Simulation summary

LaNiAl3 (I-4m2) by DFT-r2SCAN (remark: without LO-TO splitting) -> top optical phonon 400 cm-1